First-principles data

He_{i} diffusion in silicon (path: the lowest for long-range travel, charge 0) was studied in DFT (r2SCAN) (remark: this method missed its lab check), where its lowest principal value of the saddle's elastic dipole less the ground state's orientation average (positive if it expands the crystal) equals -3.1 eV, its middle principal value of the saddle's elastic dipole less the ground state's orientation average (positive if it expands the crystal) equals 3.2 eV and its highest principal value of the saddle's elastic dipole less the ground state's orientation average (positive if it expands the crystal) equals 3.2 eV.